Calculated properties

| Compound | Space group | Functional | Shear modulus [GPa] | Young's modulus [GPa] |
|---|---|---|---|---|
| Al₄HgP₄Se | R3m, no. 160 | r2SCAN+rVV10 | 41 | 105 |